First-principles data

Na5As2H [Cmc21, #36] was studied in r2SCAN, where its density equals 2.35 g/cm³, its energy above competing phases equals 16 meV/atom and its cohesive energy equals 2.16 eV/atom.

When LiZnSb (P63mc) is measured, the density is 5.222 g/cm³ (GaGeLi type). Within r2SCAN, hexagonal lithium zinc antimonide [P63mc, #186] is found to have a density of 5.30 g/cm³, an energy above competing phases of -45 meV/atom and a cohesive energy of 2.31 eV/atom.

Within r2SCAN, TlSeH [Pbcm, #57] is found to have a density of 6.34 g/cm³ and a cohesive energy of 2.56 eV/atom.

Li2PbCl6 [R3, #146] was studied in r2SCAN+rVV10, where its density equals 3.54 g/cm³, its energy above competing phases equals 46 meV/atom and its cohesive energy equals 3.01 eV/atom.

Within r2SCAN, ZrTiN [Imma, #74] is found to have a density of 5.83 g/cm³, a cohesive energy of 6.47 eV/atom and a states at Fermi level of 0.487 per eV per atom.

Within r2SCAN, BaCuPb [P63/mmc] is found to have a density of 7.22 g/cm³, an energy above competing phases of 177 meV/atom, a cohesive energy of 3.27 eV/atom and a states at Fermi level of 0.84 per eV per atom.

Within r2SCAN+rVV10, Cs2PtTe2 [Immm, #71] is found to have a density of 6.35 g/cm³, an energy above competing phases of -49 meV/atom and a cohesive energy of 3.52 eV/atom.

In experiments on NbH (phase not stated), the density is 7.6 g/cm³. NbH [Fm-3m] was studied in r2SCAN, where its density equals 7.78 g/cm³, its cohesive energy equals 4.53 eV/atom and its states at Fermi level equals 0.68 per eV per atom.

Within r2SCAN, Cu4CdIn [F-43m, #216] is found to have a density of 9.20 g/cm³, an energy above competing phases of 6 meV/atom, a cohesive energy of 3.19 eV/atom and a states at Fermi level of 0.39 per eV per atom.

Within r2SCAN, BaPt [Cmcm, #63] is found to have a density of 9.33 g/cm³, an energy above competing phases of 50 meV/atom, a cohesive energy of 4.70 eV/atom and a states at Fermi level of 0.08 per eV per atom.

Ti2Ga4Te [P4/nmm] was studied in r2SCAN+rVV10, where its density equals 7.00 g/cm³, its energy above competing phases equals 32 meV/atom, its cohesive energy equals 3.99 eV/atom and its states at Fermi level equals 0.42 per eV per atom.

Cs4LuSc3O8 [P212121, #19] was studied in r2SCAN, where its density equals 4.78 g/cm³, its energy above competing phases equals 5 meV/atom and its cohesive energy equals 5.52 eV/atom.

Within r2SCAN+rVV10, mercurous tungstate [P2/c, #13] is found to have a density of 8.24 g/cm³, an energy above competing phases of 86 meV/atom and a cohesive energy of 4.47 eV/atom.

RhCu7Be8 [Pm-3m, #221] was studied in r2SCAN, where its density equals 6.62 g/cm³, its energy above competing phases equals 21 meV/atom, its cohesive energy equals 4.12 eV/atom and its states at Fermi level equals 0.32 per eV per atom.

LiPdF2 [P63/mmc, #194] was studied in r2SCAN, where its density equals 5.93 g/cm³, its energy above competing phases equals -1 meV/atom, its cohesive energy equals 3.98 eV/atom and its states at Fermi level equals 0.13 per eV per atom.

Within r2SCAN, Zr3Re2 [I4/mmm, #139] is found to have a density of 11.24 g/cm³, an energy above competing phases of 65 meV/atom and a states at Fermi level of 0.74 per eV per atom.